crystal; space group; method; conduction-band-edge spin splitting calculated with r²SCAN [meV]; linear spin-splitting coefficient at the conduction band minimum (r2SCAN) [eV Å]; Rashba contribution to the spin texture at the conduction band edge (r2SCAN) [%]; valley splitting energy at the top of the valence band with the r2SCAN meta-GGA [meV]
Be2GaAl5Si2N10; P21; r²SCAN with spin-orbit coupling; 0.000; 0.00; 0.00; 0.000